{"compound": "RuO4 adsorbed on bare Si0.5Ge0.5(100), with buckled dimers (p(2×2))", "system": "coverage 0.82 per nm², intact", "method": "r²SCAN+rVV10", "remark": "not fully relaxed; partly dissociated, with a bond stretched by over 18%; the gap nearly closes, so it's sensitive to the cell and method; one random arrangement of the alloy; at best metastable, as a reacted form is lower in r2SCAN+rVV10", "min. d(O–Ge), adsorbate O to surface Ge [Å]": 1.83, "min. d(O–Si), adsorbate O to surface Si [Å]": 1.63, "largest adsorption-induced change in Ru-O bond length [Å]": 0.332}